Computed values

At the PET-MAD-S 1.6 (machine-learned potential) level, TaAlLi4O6 (Amm2) (under biaxial strain of -3% in the (100) plane) shows a strain energy of 8.879 meV/atom and a direction-averaged in-plane stress σ_ip (positive for tension) of -4.754 GPa.
At the PET-MAD-S 1.6 (machine-learned potential) level, HfTiO4 (hafnium titanate) (C2/m) (+2.25% shear, axes [010] and [001]) shows a strain energy of 0.818 meV/atom and a shear component of the stress tensor of 0.944 GPa.
According to PBE+D3(BJ), MoWS2Se2 (Pm) (uniaxially strained by +3% along [100]) has a strain energy of 9.849 meV/atom and a uniaxial stress (+ tensile, − compressive) of 5.580 GPa.
At the DFT-PBE level, Nb2AsP (Imm2) (uniaxially strained by +1.5% along [001]) shows a strain energy of 2.161 meV/atom and a uniaxial stress (+ tensile, − compressive) of 2.525 GPa.